Calculated properties

| crystal | symmetry | system | theory | remark | result |
|---|---|---|---|---|---|
| NiHfP2 | P4/nmm | - | HSE03 | doubtful: the average over energy may be far from the value at the Fermi level itself, and can even change the other way | density of states within about 0.4 eV of the Fermi level 0.290 states/eV per atom |
| TaNbCAs | P-6m2 | Si at the As position (next to 6 Nb), 1 in every 8 substituted | PBEsol | - | substitution energy 0.38 eV |